{"formula": "Si", "case": "substitutional iron dopant, most favourable atomic arrangement for each defect charge", "xc": "HSE06", "remark": "the spin is unsure; a charge isn't stable at this strain", "charge transition level ε(+1/0) relative to the VBM at +2% biaxial strain in the (001) plane, most favorable defect orientation [eV]": -0.114}